Task: estimate the PBEsol (partly with r2SCAN force constants) + T-matrix and Boltzmann transport result for a Bi dopant on a Si site in zinc-blende Ge0.5Si0.5 (#216) (ordered model, charge +1, no free-carrier scattering, 1e20 defects/cm³) (remark: the same calculation in r2SCAN missed its lab check on dopants that give free carriers; from a small supercell, whose images affect the defect strongly; the real, disordered material conducts heat much less well).
Answer: mean defect-induced phonon scattering rate at 0.5 THz 0.092 ns⁻¹, mean defect-induced phonon scattering rate at 1 THz 3.2 ns⁻¹, mean defect-induced phonon scattering rate at 1.5 THz 260 ns⁻¹, mean defect-induced phonon scattering rate at 2 THz 48 ns⁻¹, mean defect-induced phonon scattering rate at 3 THz 44 ns⁻¹ and mean defect-induced phonon scattering rate at 4 THz 49 ns⁻¹

Q: What does r2SCAN + T-matrix and Boltzmann transport give for Au on a lattice site in cubic C (#227) (charge -1, 2 unpaired electrons, no free-carrier scattering, 1e20 defects/cm³) (remark: this method missed its lab check on dopants that give free carriers; leaves out scattering by the defect's spin or reorientation; rough, as its spin state depends on the k-points)?
A: The mean defect-induced phonon scattering rate at 4 THz is 110 ns⁻¹, the mean defect-induced phonon scattering rate at 6 THz is 100 ns⁻¹, the mean defect-induced phonon scattering rate at 8 THz is 79 ns⁻¹, the mean defect-induced phonon scattering rate at 12 THz is 210 ns⁻¹, the mean defect-induced phonon scattering rate at 16 THz is 170 ns⁻¹ and the mean defect-induced phonon scattering rate at 24 THz is 130 ns⁻¹.

Q: What does PBEsol (partly with r2SCAN force constants) + T-matrix and Boltzmann transport give for a Sb dopant on a P site in cubic GaP (neutral, 1e20 defects/cm³) (remark: the same calculation in r2SCAN missed its lab check)?
A: The mean defect-induced phonon scattering rate at 0.5 THz is 0.022 ns⁻¹, the mean defect-induced phonon scattering rate at 1 THz is 0.50 ns⁻¹, the mean defect-induced phonon scattering rate at 1.5 THz is 6.4 ns⁻¹, the mean defect-induced phonon scattering rate at 2 THz is 110 ns⁻¹ and the mean defect-induced phonon scattering rate at 3 THz is 41 ns⁻¹.

Task: estimate the r2SCAN + T-matrix and Boltzmann transport result for C on Si's site in diamond cubic Si (Fd-3m) (neutral, 1e20 defects/cm³) (remark: this method missed its lab check).
Answer: mean defect-induced phonon scattering rate at 1 THz 0.020 ns⁻¹, mean defect-induced phonon scattering rate at 1.5 THz 0.12 ns⁻¹, mean defect-induced phonon scattering rate at 2 THz 0.43 ns⁻¹, mean defect-induced phonon scattering rate at 3 THz 4.0 ns⁻¹, mean defect-induced phonon scattering rate at 4 THz 31 ns⁻¹ and mean defect-induced phonon scattering rate at 6 THz 120 ns⁻¹